gaseous ZrF3, name: zirconium trifluoride
functional: binary-encounter-Bethe (BEB) theory on G0W0 levels//ωB97X-D3(BJ)
remark: not checked against measurements
maximum total electron-impact ionization cross section: 7.85 Å²
electron energy at the peak of the ionisation cross section: 102 eV

gaseous H2Se, name: hydrogen selenide
functional: binary-encounter-Bethe (BEB) theory on Hartree-Fock orbitals with an ωB97M-V threshold
remark: this method missed its lab check
maximum total electron-impact ionization cross section: 5.14 Å²